Computed values

| formula | symmetry | case | functional | remark | result |
|---|---|---|---|---|---|
| Ni$_{2}$AuGa | No. 225 | - | HSE06 | - | near-Fermi-level density of states (DOS, window half-width ≈ 0.2 eV) 0.382 states/eV per atom; avg. Fermi velocity v$_{F}$ 8.461 10⁵ m/s |
| Mg$_{2}$HfGeSe$_{6}$ | No. 146 | - | LDA | - | near-Fermi-level density of states (DOS, window half-width ≈ 0.2 eV) 0.146 states/eV per atom |
| Ga3PSb2 | P3m1 | - | r²SCAN+D3(BJ) | - | near-Fermi-level density of states (DOS, window half-width ≈ 0.2 eV) 0.031 states/eV per atom |
| RbLiZnF$_{6}$ | No. 149 | -1.5% [0001] uniaxial strain | BEEF-vdW | doubtful: the average over energy may be far from the value at the Fermi level itself, and can even change the other way | near-Fermi-level density of states (DOS, window half-width ≈ 0.2 eV) 1.740 states/eV per atom |
| BaCdCuAs$_{2}$ | No. 119 | - | PBEsol | - | near-Fermi-level density of states (DOS, window half-width ≈ 0.2 eV) 0.394 states/eV per atom; G$_{Hill}$ 23.39 GPa; Hill-averaged Young's modulus 61.91 GPa; elastic stiffness constant C$_{11}$ 105.9 GPa; elastic stiffness constant C$_{12}$ 34.37 GPa; elastic stiffness constant C$_{13}$ 46.34 GPa |
| GaAlNAs | R3m | +2.4% shear strain between [0001] and [11-20] | AM05 | - | near-Fermi-level density of states (DOS, window half-width ≈ 0.2 eV) 0.159 states/eV per atom; avg. Fermi velocity v$_{F}$ 5.165 10⁵ m/s |
| BaZnSnSi$_{2}$ | No. 119 | same cell size and shape as BaZnAlSi$_{2}$ | HSE03 | - | near-Fermi-level density of states (DOS, window half-width ≈ 0.2 eV) 0.462 states/eV per atom |
| CoNiCu | No. 156 | - | r2SCAN | - | near-Fermi-level density of states (DOS, window half-width ≈ 0.2 eV) 0.911 states/eV per atom; avg. Fermi velocity v$_{F}$ 3.502 10⁵ m/s; spin polarization near the Fermi level -68.58 %; maximum local spin moment 1.967 μB |
| Ti2SiSn | I-4m2 | on the lattice of Ti2AlSn | r2SCAN | - | near-Fermi-level density of states (DOS, window half-width ≈ 0.2 eV) 0.815 states/eV per atom; avg. Fermi velocity v$_{F}$ 3.067 10⁵ m/s; intraband plasma frequency ω$_{p}$ (isotropic average) 3.901 eV; Drude plasma frequency for light polarized in the basal plane 3.668 eV; bare c-axis plasma frequency ω$_{p}$,c 4.328 eV; direction-averaged ρλ 13.17 10⁻¹⁶ Ω m² |
| VNb$_{2}$W$_{3}$ | No. 123 | - | vdW-DF3-opt2 | - | near-Fermi-level density of states (DOS, window half-width ≈ 0.2 eV) 0.710 states/eV per atom |
| ScZr$_{3}$ | No. 123 | - | vdW-DF-cx | - | near-Fermi-level density of states (DOS, window half-width ≈ 0.2 eV) 1.513 states/eV per atom; avg. Fermi velocity v$_{F}$ 2.665 10⁵ m/s |
| GaB3As4 | R3m | at 10 GPa | r2SCAN | - | near-Fermi-level density of states (DOS, window half-width ≈ 0.2 eV) 0.061 states/eV per atom |
| CaInAlGe2 | P3m1 | - | r2SCAN | - | near-Fermi-level density of states (DOS, window half-width ≈ 0.2 eV) 0.084 states/eV per atom |
| Ge2C | I-4m2 | - | r2SCAN | - | near-Fermi-level density of states (DOS, window half-width ≈ 0.2 eV) 0.026 states/eV per atom |
| BaZn3In | I4mm | - | r²SCAN+SOC | - | near-Fermi-level density of states (DOS, window half-width ≈ 0.2 eV) 0.552 states/eV per atom |
| Ti3IrPdIn3 | P-6 | - | PBEsol | - | near-Fermi-level density of states (DOS, window half-width ≈ 0.2 eV) 0.784 states/eV per atom; G$_{Hill}$ 63.09 GPa; Hill-averaged Young's modulus 163.5 GPa; elastic stiffness constant C$_{11}$ 218.2 GPa; elastic stiffness constant C$_{12}$ 100.9 GPa; elastic stiffness constant C$_{13}$ 91.68 GPa |